Calculated properties

crystal; symmetry; functional; formation energy from the elements [eV atom⁻¹]
Cd5MgAs4; Pmmn, No. 59; r2SCAN+rVV10; -0.26